DFT results

Sm(OH)2Cl [Pnma] was studied in HSE06+D3 (remark: 4f levels left out), where its computed minimum direct energy gap equals 6.22 eV.

Measurements on SiC (6H, P63mc) find a density of 3.22 g/cm³ (ceramic, commercial pressure-densified, proprietary additives). Measurements on SiC (cubic, F-43m) find a smallest direct gap of 6.0 eV (300 K). Within HSE06 hybrid DFT, 8H-silicon carbide is found to have a computed minimum direct energy gap of 3.86 eV, a ρ_calc of 3.24 g/cc and a formation energy ΔEcp relative to the most competing phases of -276 meV atom⁻¹.

the silver beryllium tin selenide Ag2BeSnSe4 [I-4, no. 82] was studied in HSE06 hybrid DFT, where its computed minimum direct energy gap equals 1.46 eV, its ρ_calc equals 5.57 g/cc and its formation energy ΔEcp relative to the most competing phases equals 1 meV atom⁻¹.

Within r2SCAN+U, the praseodymium copper iron oxide Pr2CuFeO6 [P2_1/c, no. 14] (remark: 4f levels left out) is found to have a computed minimum direct energy gap of 0.95 eV.

GaBeON [Pca2_1, no. 29] was studied in HSE06 hybrid DFT, where its computed minimum direct energy gap equals 4.85 eV, its ρ_calc equals 4.97 g/cc and its formation energy ΔEcp relative to the most competing phases equals 170 meV atom⁻¹.

Within HSE06 hybrid DFT, BaTa2O3(PO4)2 [R-3c] is found to have a computed minimum direct energy gap of 4.97 eV, a ρ_calc of 5.42 g/cc and a formation energy ΔEcp relative to the most competing phases of -7 meV atom⁻¹.

Within HSE06 hybrid DFT, Ag2CdSiTe4 [I-42m] is found to have a computed minimum direct energy gap of 1.11 eV and a computed band gap including spin-orbit coupling of 0.88 eV.

Within HSE06+D3, AlAgSeS [Cc, no. 9] is found to have a computed minimum direct energy gap of 2.81 eV, a ρ_calc of 4.64 g/cc and a formation energy ΔEcp relative to the most competing phases of 7 meV atom⁻¹.